Simulation summary

compound; symmetry; theory; result
Y₂ScAlO₆; P2₁/c; r2SCAN meta-GGA; "mean Bader charge (Y) 2.23 e; mean Bader charge (Sc) 2.05 e; mean Bader charge (Al) 2.59 e; mean Bader charge (O) -1.52 e"
β-MgMoO₄; -; r2SCAN meta-GGA; "mean Bader charge (Mg) 1.78 e; mean Bader charge (Mo) 2.76 e; mean Bader charge (O) -1.14 e"
PoI₂Br₆; C2/c; r2SCAN+rVV10; "mean Bader charge (Po) 1.62 e; mean Bader charge (I) 0.24 e; mean Bader charge (Br) -0.35 e"
Y₂ScZrAs₄; P2/m; r2SCAN meta-GGA; "mean Bader charge (Y) 1.77 e; mean Bader charge (Sc) 1.67 e; mean Bader charge (Zr) 1.79 e; mean Bader charge (As) -1.75 e"
RbCuO₂; Cmcm; r2SCAN meta-GGA; "mean Bader charge (Rb) 0.86 e; mean Bader charge (Cu) 1.22 e; mean Bader charge (O) -1.04 e"
Ca₂Tc₃O₈; C2/m; r2SCAN meta-GGA; "mean Bader charge (Ca) 1.62 e; mean Bader charge (Tc) 2.02 e; mean Bader charge (O) -1.16 e"
Mg2TaMoO6; P21/m; r2SCAN+U; "mean Bader charge (Mg) 1.77 e; mean Bader charge (Ta) 3.00 e; mean Bader charge (Mo) 1.98 e; mean Bader charge (O) -1.42 e"
LaYPt₁₀; Pmmm; r2SCAN meta-GGA; "mean Bader charge (La) 1.80 e; mean Bader charge (Y) 1.98 e; mean Bader charge (Pt) -0.38 e"